Simulation summary

## monoclinic Ti2Mo2C3 [C2/m, #12]
r2SCAN meta-GGA results
permittivity at 633 nm (ε1): 0.10
permittivity at 633 nm (ε2): 24